1. SrLu2S4 (Fd-3m): SOGGA (remark: doubtful) hole eff. mass (directional harmonic avg.) 0.954 mₑ
2. silver tetracyanoborate (AgBC4N4) (P-43m), uniaxial [111] strain of +1.5%: r2SCAN strain energy 0.182 meV per atom, uniaxial stress (tension positive) 0.207 GPa
3. lithium hexafluorotitanate (Li2TiF6) (P-31m): LAK enthalpy of formation -3.60 eV/atom
4. ScRhS (F-43m): r2SCAN0 mean atomic volume 16.8 A^3/atom